Calculated properties

Q: What does r²SCAN+rVV10 give for Th2Co2Bi [Pmmn, no. 59]?
A: The magnetic moment is 0.00 μB per atom.